an isolated slab with 6 metal-atom layers built from bulk ferroelectric Pca21 Hf0.5Zr0.5O2 in the (010) orientation (polarization along c, alternating Hf and Zr planes, 2 O per 27 Å² cell on each surface replaced by 2 F each) was studied in one-shot HSE06 on r2SCAN+rVV10 orbitals and geometries (remark: not checked against measurements; it may have no barrier to the lower form; only metastable; the k-mesh can miss a band edge), where its mean electron affinity χ of the two faces, referenced to the bulk conduction band minimum equals 2.72 eV.
Within transition-state theory on r2SCAN+rVV10, the reaction Co(CO)3(NO) → Co(CO)2(NO)* + CO* on clean Cu(111) surface (A = 0.88 nm², P = 10 Pa) (remark: this method missed its lab check on sticking probabilities) is found to have an Arrhenius activation energy at 250 °C, relative to the adsorbed state of 0.23 eV, a log10 of the pre-exponential factor for the reaction from the adsorbed state in s⁻¹ at 250 °C of 14.0, a log10 k_fwd (k_fwd in s⁻¹, adsorbed reactant) at 250 °C of 11.8, a log10 of the rate constant of the reverse reaction in s⁻¹ at 250 °C of 5.2 and a log10(forward TOF / s⁻¹) at 250 °C, without the back reaction of 4.2.
Within r2SCAN on HSE06 geometries, a complex of Ge substituting for Si and a C vacancy in 4H-SiC (4H polytype, charge -1, spin 1/2, on the hexagonal site of C and the hexagonal site of Si, about C1 symmetry, nucleus: Si with 3 C at 1.88 to 1.91 Å, with the most spin) is found to have a spin density integrated over the atom's Voronoi cell of 0.369 electrons.
Within DFT-PBEsol, the polar Pca2₁ phase of Hf0.5Zr0.5O2 with 12.5 cat.% Ga and 12.5 cat.% Nb (zero stress, one Hf12Zr12Ga4Nb4O64 SQS supercell, coherent switching path through the t-phase) (remark: the same calculation in r2SCAN+rVV10 missed its lab check; the tetragonal structure is distorted; real films switch at far lower fields) is found to have a homogeneous-switching coercive field from the path's steepest slope, forward of 5.8 MV/cm and a theoretical intrinsic coercivity from the steepest slope of the polarization-reversal path, backward of 18.7 MV/cm.
A Zn atom (bonded to 4 O; 3.64 Å from the defect) at an O vacancy holding two H (charge 0; as two H on metals; the missing O was bonded to 2 In, 1 Ga and 1 Zn; nearest metals Ga at 2.1 Å, In at 2.2 Å, Zn at 2.3 Å, In at 2.5 Å and Zn at 3.2 Å) in amorphous InGaZnO4 was studied in DFT-r2SCAN (remark: not checked against measurements; a learned potential made the glass; with the core hole its sign may differ), where its initial-state Zn 1s core-level shift (CLS) from the mean Zn binding energy in the defect-free film equals 0.46 eV and its Zn 1s BE shift (initial state only, same atom, defective minus pristine) equals 0.09 eV.
Within DFT-r2SCAN, O interstitial in 1:4:1 (In:Ga:Zn) amorphous In-Ga-Zn oxide (site that forms a peroxide in charge state 0, with one O bonded to Ga at 1.96 Å and In at 2.28 Å and the other to Ga at 1.97 and 2.11 Å) (remark: a learned potential made the glass; not checked against measurements, and a related check on crystals missed; one site in one model) is found to have a (0/2-) defect level above the top of the valence band of 0.86 eV.
Within HSE06 on r2SCAN geometries, a Ga atom (bonded to 4 O at 1.82 to 1.83 Å) in amorphous Ga2O3 (non-defective cell, melt-quench realization 3) (remark: such values missed their lab check; a learned potential made the glass) is found to have a gallium-71 quadrupolar coupling C_Q of -7.8 MHz.
The Co interstitial in cubic diamond (C) was studied in DFT-r2SCAN, where its QTAIM charge of the Co atom with the defect in the +1 charge state equals 0.80 e, its QTAIM charge of the Co atom with the defect in the 0 charge state equals 0.68 e and its QTAIM charge of the Co atom with the defect in the -1 charge state equals 0.57 e.
Within r2SCAN+rVV10, a neutral Ge atom on Si's site in H-covered Si(001)-2×1, strained by −3.0% in its plane (2.22 nm² cell) is found to have an average Ge–host bond length for Ge in the sixth atomic layer of 2.36 angstrom and a mean length of the Ge atom's bonds to the host (in the ninth atomic layer) of 2.36 Å.
Bis(2,4-dimethylpentadienyl)ruthenium adsorbed on bare W(110) (1.13 nm² cell, gas at 10 Pa) was studied in transition-state theory on optB88-vdW//r2SCAN+rVV10 (remark: not checked against measurements; crowded by its periodic images; the adsorbed molecule has a nearly broken bond), where its log10 of the equilibrium fractional coverage by the intact molecule at 250 °C, ignoring reactions equals 0.0.
Within ωB97M-V/SMD//B3LYP-D4 with no outer waters, [Co(C4H13N3)(H2O)3]2+ in water (octahedral, quartet, ligand bound by 3 amine N; ligand, in any protonation state: diethylenetriamine) is found to have an IAO charge on Co of 1.37 e, an intrinsic atomic orbital charge on the diethylenetriamine ligand of 0.39 e, an average intrinsic atomic orbital (IAO) charge per coordinated water molecule of 0.08 e, an IAO partial charge of the most positively charged hydrogen atom of 0.434 e and a spin density condensed to the cobalt atom of 2.76.
(La, Ta) co-doped monoclinic ZrO2 (P21/c) with 6.25% La and 6.25% Ta on the cation sites (Zr28La2Ta2O64 SQS supercell, one configuration, matched to the polar phase's (001) plane at +2% biaxial strain, own lowest-energy orientation) was studied in DFT (LDA) (remark: not checked against measurements), where its ⟨ε^S⟩, static relative permittivity equals 20.8, its static relative permittivity perpendicular to the film, strain fixed, long and twofold axes in-plane equals 24.0, its orientationally averaged ε_∞ equals 5.30, its minimum principal static dielectric constant (clamped, constant strain) equals 17.3, its intermediate principal value of the clamped static dielectric tensor equals 21.1 and its maximum principal value of the clamped static dielectric tensor (constant strain) equals 24.2.
Within DFT-HSE06, Ta on Hf's site in HfO2 (Pca21) (net spin 1 μB at charge -2 and 0 μB at charge -3, in a metastable form at charge -3) (remark: one charge is never the lowest (negative U)) is found to have a (2-/3-) defect level above the top of the valence band of 5.31 eV and a (2-/3-) defect level below the bottom of the conduction band of 0.78 eV.
Within DFT-HSE06, C_Cl in free-standing monolayer BiOCl (remark: the same atoms are lower as another defect; such sites, shapes and spins missed their lab check) is found to have a total spin magnetization for charge state -2 of 1 μ_B, a nearest-neighbour C–Bi distance in charge state -2 of 2.32 angstrom and a Bader partial charge on the C atom, cell charge -2 of -1.19 e.
Within ωB97M-V//ωB97X-D3(BJ), gaseous Sb(vinyl)Cl (name: chloro(vinyl)antimony) (remark: not checked against measurements) is found to have an ionization energy (adiabatic) of 7.79 eV.
Within r2SCAN-D4//ωB97X-D3(BJ), the gas-phase dissociation V(O)H3 → V(O)H2 + H (remark: not checked against measurements) is found to have a 0 K bond dissociation energy of 2.26 eV.